Compound & Symmetry & System & Method & Remark & Density of states within about 0.4 eV of the Fermi level [states/eV per atom] \\
\hline
As1 S1 Th1 & P4/nmm & neutral arsenic vacancy (V$_\text{As}$), 24-atom simulation cell & PBEsol & doubtful & 0.433 \\